Simulation summary

DFT-PBEsol predicts that the (010) facet of ordered In0.5Ga0.5P (Cm) (4.0 Å film) has an ionization energy of 5.48 eV.